Calculated properties

Task: estimate the HSE06 (relaxed in HSE06) result for Cl on O's site in amorphous In-Zn oxide (In:Zn = 1:2) (remark: a learned potential made the glass; not checked against measurements; the sites that gave a value needn't be typical; some of the neutral vacancies are shallow in r2SCAN, and may ionise in a larger cell).
Answer: standard deviation over sites of the Fermi level, counted upwards from the conduction band minimum, at which the ion takes two electrons and parts into a neutral O vacancy and a distant ion (charge +1) 0.19 eV

Task: estimate the HSE06 (relaxed in HSE06) result for the F_O defect in a-In-Zn-O (In/Zn = 5/1) (remark: a learned potential made the glass; not checked against measurements; the sites that gave a value needn't be typical; some of the neutral vacancies are shallow in r2SCAN, and may ionise in a larger cell).
Answer: standard deviation over sites of the Fermi level, counted upwards from the conduction band minimum, at which the ion takes two electrons and parts into a neutral O vacancy and a distant ion (charge +1) 0.40 eV